Computed values

We ran r2SCAN on the 13 non-hydroxyl O atoms (those within 4 Å of the defect) at interstitial H (charge +1; as a hydroxyl; nearest metals In at 2.6 Å, In at 2.6 Å, In at 2.7 Å, In at 2.7 Å and In at 2.8 Å) in amorphous In-Ga-Zn oxide (In:Ga:Zn = 5:1:3) (remark: not checked against measurements; a learned potential made the glass; without the cell's charged background, about 0.2 eV higher per unit of positive charge) and found that its average O 1s XPS binding-energy shift (initial-state approximation, referenced to the same atoms without the defect) is 0.11 eV.
We ran r2SCAN on r2SCAN+rVV10 geometries on reacted SiCl2 (split into ClSi (on N and Ta) and Cl (on Ta)) on distorted, bare (100) slab of cubic TaN (0.65 nm⁻² coverage) (remark: the thin slab distorts; the surface is metastable, as it has a lower form; includes a rearrangement of the slab; other products may be lower) and found that its work function with the adsorbate present is 3.98 eV.